Simulation summary

compound; functional; remark; result
stannite Cu2CdSnTe4(101)/cubic ZrO2(111); r2SCAN+rVV10; -; "work of separation (WoS) 0.58 J/m²; shortest film–substrate distance 2.08 Å; interface dipole 0.92 eV"
Au(111) on Ta2C(01−12) (anti-CdI2 structure); r2SCAN+rVV10; -; "interfacial cleavage energy 3.46 J/m²; effective work of adhesion min(W_sep, 2γ_metal) 2.45 J/m²; equilibrium wetting angle θ_eq 0 degrees; interfacial distance 1.84 Å"
Al(111) on MoN(10−11) (δ-MoN structure); r2SCAN+rVV10; this method failed its lab check; "interfacial cleavage energy 3.14 J/m²; effective work of adhesion min(W_sep, 2γ_metal) 2.06 J/m²; equilibrium wetting angle θ_eq 0 degrees"
hexagonal Pd2Si(11-21)/palmierite-type Sr3V2O8(0001); r2SCAN+rVV10; this method failed a lab check: work of separation; work of separation (WoS) 0.96 J/m²
delafossite PtCoO2(0001)/β-FeSi2(201); r2SCAN+rVV10; this method failed a lab check: work of separation; work of separation (WoS) 5.50 J/m²
monoclinic LuTaO4(11-1)/monoclinic InTaO4(11-1); r2SCAN+rVV10; -; "work of separation (WoS) 2.61 J/m²; shortest film–substrate distance 1.98 Å; interface dipole -0.03 eV"
orthorhombic AlInN2(100) [wurtzite (11-20)]/cubic CdS(110); r2SCAN+rVV10; -; "work of separation (WoS) 1.16 J/m²; shortest film–substrate distance 2.21 Å; interface dipole -0.34 eV"
half-Heusler YNiSb(100)/cubic BaS(100); r2SCAN+rVV10; -; "work of separation (WoS) 1.36 J/m²; shortest film–substrate distance 2.50 Å; interface dipole 1.86 eV"
Ta(110) on a LaOBr(001) substrate; r2SCAN+rVV10; this method failed a lab check: a work of adhesion's change between two substrates; "interfacial cleavage energy 0.52 J/m²; effective work of adhesion min(W_sep, 2γ_metal) 0.52 J/m²; equilibrium wetting angle θ_eq 145 degrees"
half-Heusler TaRuSb(110)/cubic SiGe(110); r2SCAN+rVV10; -; "work of separation (WoS) 2.51 J/m²; shortest film–substrate distance 2.46 Å; interface dipole -0.92 eV"
rhombohedral MgAl2Se4(0001)/cubic CaF2(111); r2SCAN+rVV10; -; "work of separation (WoS) 0.33 J/m²; shortest film–substrate distance 3.35 Å; interface dipole -0.30 eV"
Tl(0001) on a ZrSi2(001) substrate; r2SCAN+rVV10; -; "interfacial cleavage energy 1.24 J/m²; effective work of adhesion min(W_sep, 2γ_metal) 0.94 J/m²; equilibrium wetting angle θ_eq 0 degrees; interfacial distance 2.51 Å"
P-4m2 AlInAs2(100) [zincblende (110)] on R-3c PrAlO3(11-20); r2SCAN+rVV10; -; "work of separation (WoS) 1.41 J/m²; shortest film–substrate distance 1.79 Å; interface dipole 1.23 eV"
MAX-phase Ti2AlN(0001)/hexagonal Pd2Si(0001); r2SCAN+rVV10; -; "work of separation (WoS) 4.19 J/m²; shortest film–substrate distance 2.48 Å; Φ(Ti2AlN) − Φ(Pd2Si) 0.39 eV"
B2 PrMg(111)/rhombohedral GaF3(0001); r2SCAN+rVV10; this method failed a lab check: work of separation; work of separation (WoS) 3.39 J/m²
orthorhombic CuTe(001)/rhombohedral KLaTe2(0001); r2SCAN+rVV10; this method failed a lab check: work of separation; work of separation (WoS) 0.30 J/m²